According to DFT (r2SCAN), Mg8Pd2Au (C2/m) has an absolute value of the nuclear quadrupole coupling constant of gold of 104 MHz and a highest Au NQR frequency of 55.6 MHz.
According to r2SCAN+rVV10 with HSE06 band edges, interstitial Cu in anti-CdCl2-type Cs2O (R-3m) has an E(3+/2+) - E_VBM of 0.02 eV.
According to r2SCAN + SOC, ordered Bi2Se1.5S1.5 (Pmc21) (remark: The undoped crystal's own electrons and holes change the coefficient by 10 μV/K or more up to 10¹⁹ per cm³ at 900 K, and the second set's often at heavier doping and lower temperature too. Those values hang on the gap, and on giving electrons and holes the same relaxation time. r2SCAN usually makes a gap too narrow. HSE06 gives these bands a gap of 1.11 eV) has an intrinsic b-axis thermopower at 600 K of -93 μV/K and an intrinsic b-axis thermopower at 900 K of -97 μV/K.
At the DFT (r2SCAN) level, the 193Ir nuclear gamma resonance (NGR) spectrum of LaIrCuZn (R3m) shows an iridium quadrupole splitting Δ of 3.97 mm/s, an Ir-site V_zz of 25.8 ×10²¹ V/m² and a quadrupole asymmetry parameter for iridium of 0.00.
According to HSE06 + SOC, n-type carriers in AuTe2Cl (Cmcm) has a thermopower at room temperature for a doping level of 1e+18 cm⁻³ of 6 μV/K, a thermopower at room temperature for a doping level of 1e+19 cm⁻³ of 4 μV/K and a thermopower at room temperature for a doping level of 1e+20 cm⁻³ of -8 μV/K.
According to DFT (r2SCAN), the 189Os nuclear gamma resonance (NGR) spectrum of K2SrOsO5 (Immm) has a signed quadrupole coupling constant (QCC) of Os of -3.56 mm/s, an Os-site V_zz of -5.00 ×10²¹ V/m² and a quadrupole asymmetry parameter for osmium of 0.65.
According to r2SCAN with HSE06 band edges, a Cu(i) center in rutile SnO2 has an E(3+/2+) - E_VBM of 0.35 eV and an E(+/0) - E_VBM of 2.81 eV.
According to r2SCAN + SOC, RaMn2F6 (P-31m) has a Mn orbital moment for magnetization along the c axis of 0.002 Bohr magnetons and a Mn orbital moment for magnetization along [1 −1 0] of 0.002 Bohr magnetons.